Simulation summary

Co₇Ge₈TaTe₈ (P1) by DFT-r2SCAN → site magnetic moment (max.) 0.77 μB, saturation magnetization 0.00 T, absolute spin polarisation at the Fermi level 0.00 %, energy gain of the FM state over the most stable alternative spin configuration -19.2 meV per magnetic atom
BaPt₃Cu₂ (P6/mmm) by DFT (LDA) → compression modulus 161 GPa
Tb₃Ni₂B₂N₃(001) slab (I4/mmm) by DFT-r2SCAN (remark: on the second side of (001), C next to Tb, H to N) → r2SCAN dissociative adsorption energy of CH₄ (adjacent fragments) 0.52 eV
Ir₃Ag₇ (Cmmm) by DFT-r2SCAN → shear modulus 32 GPa, modulus of elasticity in tension 90 GPa
LiAgGa2 (P4/mmm) by r2SCAN+rVV10 → elongation ratio of the Wulff shape 1.05, flatness of the Wulff construction 1, dominant facet family's share of the equilibrium crystal shape (ECS) area 58 %, average surface energy of the equilibrium crystal shape 0.858 J m-2, formation energy of a 5 nm nanoparticle -0.050 eV per atom, sphericity (Wulff construction) 0.94
BaCu₂Te₂ (Pnma) by r2SCAN+rVV10 → shear modulus 25 GPa, modulus of elasticity in tension 66 GPa
Ca₂CuGa (P2₁/m) by DFT-r2SCAN → ρ_calc 3.52 g cm⁻³, decomposition energy ΔE_d (compound minus competing phases) 31 meV atom⁻¹, cohesive energy 3.03 eV per atom, N(E_F) 0.50 per eV per atom
As2Te2S (R-3m), Hf on As's site by a hydrogen-like model (on r2SCAN+rVV10's band mass) (remark: a hydrogen-like estimate) → min(E_T − E_V, E_C − E_T) for the deepest defect level in HSE06 0.00 eV, HSE06 depth of the Hf donor level below the CBM 0.00 eV
Mg₂AsN₃ (Cmc2₁), interstitial fluorine atom by the study of a defect (r2SCAN, against HSE06's band edges, with one trapped carrier's self-interaction removed) → defect formation energy for a midgap Fermi level, minimized over the allowed atomic chemical potentials 3.41 eV, formation energy of the interstitial with the Fermi level at midgap, referenced to the pure element -1.69 eV
NaPt₃Ga₂ (P6/mmm) by DFT-r2SCAN → cell volume per atom 18 Å³ per atom
Sc₄AgIn₃(104) slab (P4/mmm) by DFT-r2SCAN → surface energy γ 1.1 J m-2
ordered Mg₀.₅Cd₀.₅S (P-4m2) by r2SCAN+rVV10 → cell volume per atom 24 Å³ per atom
Sr₂PoTe (P4/nmm) by DFT-r2SCAN → r2SCAN high-frequency relative permittivity 5.70
Li3WO4 (P2/c) by DFT-r2SCAN (remark: the magnetic order is undecided) → magnetic moment 0.0 Bohr magnetons per atom
stannite Cu₂HgGeTe₄ (I-42m) by DFT-HSE06 → magnetic moment 0.0 Bohr magnetons per atom
Tl₂BaO₂ (R-3m) by r2SCAN+rVV10 → ρ_calc 8.63 g cm⁻³, decomposition energy ΔE_d (compound minus competing phases) 28 meV atom⁻¹, cohesive energy 4.08 eV per atom